Formula & Space group & Functional & Formation energy [eV/atom] \\
\hline
tetragonal La$_{2}$YSn & P4/mmm & PET-OMat-S (machine-learned potential) & -0.45 \\